Computed values

We ran r2SCAN on the 24 Zn atoms in InGaZnO4 (amorphous, low density, 5.53 g/cm³) (non-defective cell, melt-quench realization 8) (remark: such values missed their lab check; a learned potential made the glass) and found that its avg. ⁶⁷Zn QCC magnitude (C_Q, all sites) is 23.3 MHz, its mean absolute ⁶⁷Zn C_Q of the 20 ZnO4 sites is 23.4 MHz and its mean absolute ⁶⁷Zn C_Q of the 3 ZnO5 sites is 14.9 MHz.
We ran r²SCAN+rVV10 on the reaction Hf(NMe2)3* → Hf(NMe2)2* + NMe2* (further dissociation; following Hf(NMe2)4 → Hf(NMe2)3* + NMe2*; the grafted Hf is bonded to three O of the surface) on clean monoclinic ZrO2(-111) (1.33 nm² surface cell) (remark: not checked against measurements) and found that its E_rxn is 1.26 eV.